At the r2SCAN meta-GGA level, Ca2ZnAsP [Cmc21] shows a K_0 of 56 GPa.
According to r2SCAN meta-GGA, FrH2PO2 [Pnma] has an average Fr Bader charge of 0.92 e, an average H Bader charge of -0.60 e, an average P Bader charge of 3.43 e and an average O Bader charge of -1.57 e.
At the r2SCAN+U level, Mn3B7O13Cl [F-43c] shows a distance between the nearest boron and oxygen atoms of 1.43 angstrom, a distance between the nearest manganese and oxygen atoms of 2.11 angstrom and a distance between the nearest manganese and chlorine atoms of 3.06 angstrom.
According to r2SCAN meta-GGA, Cu10Ge3 [P63/m] has a free-carrier plasma energy without interband screening of 5.61 eV, a lowest principal unscreened plasma frequency of 5.36 eV, an energy of the lowest plasmon mode of 14.62 eV, a plasmonic FOM (−Re ε/Im ε) at 633 nm of 0.61, an absorptance averaged over the solar spectrum in the opaque limit of 33 % and a light transmittance τ_v of a 10 nm layer of 24 %.
According to r2SCAN+rVV10, K3AlSe3 [P21/c] has an energy offset between the first and second valence bands of 0.00 eV.
According to r2SCAN shifted to the HSE06 gap, magnesium orthotellurate [P21/c] has a long-wavelength index of refraction of 1.79, a clamped-ion dielectric permittivity ε(∞) of 3.20, a refractive index at a wavelength of 589 nm of 1.81, a double refraction at long wavelengths of 0.023, an optical anisotropy Δn (589 nm) of 0.025 and a reciprocal dispersive power of 51.
At the r2SCAN meta-GGA level, KPbF3 [P213] shows a F 2p PDOS per atom integrated over occupied states of 5.7 and a centroid of the occupied F 2p PDOS (E_VBM = 0) of -2.65 eV.
At the r2SCAN meta-GGA level, TiVCo2 [P4/mmm] (remark: metallic, and in good metals electrons carry most of the heat) shows a Pugh's ratio B/G of 2.01, a compressional wave velocity of 6.59 km s⁻¹, a v_t of 3.60 km s⁻¹, a mean acoustic wave velocity of 4.02 km s⁻¹, a Debye temperature of 513 K and a minimal lattice thermal conductivity (k_min) of 1.4 W/m·K.